First-principles data

β-Si3N4(0001) with 6.0 OH and 6.0 NH per nm², carrying the product of O-H* + Mo(C6H6)2 → O-Mo(C6H6)(C6H6·H)*, reaction Mo(C6H6)(C6H6·H)* + H2 → MoH(C6H6)(C6H6·H)* + H* (with that H on an atom that held the fragment), 1.50 nm² surface unit cell
functional: r2SCAN+rVV10
remark: not checked against measurements; a product has no bond to the surface, and might desorb; other bonds change too; the slab has a lower form
ΔEr for forming the adsorbed products from the non-interacting reactants: -0.42 eV

bare TiN(100), reaction Ru(EtCp)(NC4H4) → C11H12NRu* + H* (by C-H scission, on the surface's metal atoms; Ru(EtCp)(NC4H4) = (ethylcyclopentadienyl)(pyrrolyl)ruthenium) at a full inhibitor layer of bis(dimethylamino)dimethylsilane (bound by SiMe2(NMe2)2 → SiC4H12N* + C2H6N*; 1.1 per nm²), 1.78 nm² cell
functional: optB88-vdW//r2SCAN+rVV10
remark: not checked against measurements
ΔEr for forming the adsorbed products from the non-interacting reactants: 0.42 eV